DFT results

formula & space group & case & functional & remark & result \\
\hline
bare W(110) slab & - & C atom (in C10H9ClHf; bonded to 2 C and Hf, and to 2 W of the surface) of reacted HfCp2Cl2 (split into C10H9ClHf (on W), H (on W) and Cl (on W)), coverage 0.88 per nm² & r2SCAN ΔSCF on r2SCAN+rVV10 geometries & its lab check passed, but had no case like this; other products may be lower & carbon 1s electron binding energy below the Fermi level after calibration against a single experimental peak 284.23 eV \\
bare TiN(100) slab & - & reaction MoF6 → MoF5* + F*, 1.16 nm² cell & rev-vdW-DF2//r2SCAN+rVV10 & r2SCAN+rVV10 missed its lab check on barriers; a structure isn't fully relaxed; the path was followed in a higher electronic state & energy barrier with respect to the adsorbed state 0.43 eV; energy of the transition state with respect to the separated reactants -3.62 eV \\
HF adsorbed on bare Cu(110) & - & coverage 0.93 per nm², intact & r2SCAN+rVV10 in VASP & this method missed its lab check & adsorption energy (negative if bound) -0.37 eV \\
Si–F bond cleavage in SiH3-F by OH⁻ in aqueous solution & - & 3 further explicit waters, etchant at 1 mol/L, associative path & ωB97M-V/SMD//B3LYP-D4 & this method missed its lab check; rough, as its top isn't a saddle & gas-phase electronic term ΔE‡_gas of the Gibbs energy of activation at 25 °C -23.4 kJ/mol; solvation contribution to the Gibbs free energy of activation (implicit solvent, 25 °C) 9.3 kJ/mol; zero-point correction to the Gibbs free energy barrier at 25 °C 5.3 kJ/mol; thermal enthalpy component of the free energy barrier at 25 °C 3.3 kJ/mol; -TΔS term in the Gibbs free energy barrier at 25 °C 36.3 kJ/mol \\
loss of OH from IrF2(OH) to give IrF2 in the gas phase & - & - & ωB97M-V//ωB97X-D3(BJ) & not checked against measurements & bond dissociation energy D_0 2.44 eV \\
the reaction RhCl(CO)2* → Rh(CO)2* + Cl* on Rh(111) precovered with 6.0 CH3 per nm² & - & 1.01 nm² cell & RPBE//rev-vdW-DF2 & the layer rearranges into a higher form than its reference, and a lower one may exist; the search may have missed a lower arrangement of the layer & activation barrier relative to the adsorbed reactant 0.34 eV; transition-state level on the energy profile, with the gas-phase reactant as zero -0.65 eV; transition-state energy relative to that on the clean surface, both referenced to the gas phase 1.07 eV \\
gas-phase dissociative ionization e⁻ + GaMe2(dmae) → GaMe2⁺ + dmae + 2 e⁻ & - & dmae: 2-dimethylaminoethoxo & PBE0-D3(BJ)//ωB97X-D3(BJ) & not checked against measurements & E_th (thermochemical, 0 K) 10.35 eV \\
NbZrP & Pnma, orthorhombic & r2SCAN structure, axes b < a < c & r2SCAN & - & a-axis ρ₀λ figure of merit in the constant-mean-free-path approximation 17.7 ×10⁻¹⁶ Ω m²; resistivity–mean free path product for transport along b, constant-λ approximation 22.7 ×10⁻¹⁶ Ω m²; (ρ₀λ)_c, constant mean free path 18.5 ×10⁻¹⁶ Ω m²; ρλ product (constant mean free path, from the direction-averaged conductivity) 19.4 ×10⁻¹⁶ Ω m² \\